Compound; Space group; Theory; Formation energy [eV per atom]; experiment
UNpSe5; Pmmn; r²SCAN; -1.4; -
AgAsSe2; P21/c; r²SCAN; -0.1; AgAsSe2 (phase not stated): formation enthalpy -54.4 kJ/mol (298 K, EMF)